crystal; symmetry; theory; remark; relative energy E_rel (reference: Imma ordering) [meV per atom]
orthorhombic SnPtS4; Pma2; PBE0; doubtful: it includes the strain energy of another functional's geometry; -23.77